Task: estimate the r²SCAN+rVV10 result for the etch step (*Si)GeHF2 + HF(g) → *SiH + GeHF3(g) (HF breaking the last Ge-Si back bond) on (111)-oriented silicon in which every top surface atom carries one H atom (1.15 nm² cell).
Answer: change in the slab's outward dipole per simulation cell on going from the unreacted surface to the saddle point 0.04 e Å, net charge on the reacting Si atom at the transition state from Hirshfeld population analysis 0.03 e, net charge on the reacting Ge atom at the transition state from Hirshfeld population analysis 0.51 e, net charge on the reacting F atom at the transition state from Hirshfeld population analysis -0.21 e, net charge on the reacting H atom at the transition state from Hirshfeld population analysis 0.02 e and change in supercell dipole along the outward surface normal, from the pre-reaction surface to the post-reaction surface free of gaseous products 0.28 e Å

Task: estimate the LAK on r²SCAN geometries result for a Zn atom (bonded to 4 O; 2.47 Å from the defect) at an O vacancy holding two H (charge +2; as one H on metal and a hydroxyl; the missing O was bonded to 2 In and 2 Zn; nearest metals Zn at 1.8 Å, In at 2.1 Å, In at 2.4 Å, Zn at 3.0 Å and Ga at 3.4 Å) in In-Ga-Zn oxide (amorphous, 1:1:2 metal atomic ratio) (remark: such values missed their lab check; a learned potential made the glass).
Answer: ⁶⁷Zn C_Q -16.7 MHz

Q: What does transition-state theory on rev-vdW-DF2//r²SCAN+rVV10 give for the reaction Hf(OtBu)4 → C16H35HfO4* + H* (by C-H scission; Hf(OtBu)4 = tetrakis(tert-butoxo)hafnium) at a full inhibitor layer of ethanol (bound by EtOH → C2H5O* + ½ H2; 4.7 per nm²), less one molecule per cell, on Cu (111), bare (1.48 nm² cell, gas at 10 Pa) (remark: not checked against measurements; the inhibitors move aside, over an unknown barrier; with estimated vibrations)?
A: The decadic logarithm of the rate coefficient in s⁻¹ for reaction out of the adsorbed state at 250 °C is -3.0.

Task: estimate the scalar-relativistic r²SCAN result for the oxygen–technetium neutral-atom pair in isolation (lowest electronic state found, spin-unrestricted).
Answer: number of spin-up minus spin-down electrons with the atoms 0.15 Å apart 3, number of spin-up minus spin-down electrons with the atoms 0.2 Å apart 1, number of spin-up minus spin-down electrons with the atoms 0.25 Å apart 1, number of spin-up minus spin-down electrons with the atoms 0.3 Å apart 1, number of spin-up minus spin-down electrons with the atoms 0.35 Å apart 1 and number of spin-up minus spin-down electrons with the atoms 0.4 Å apart 1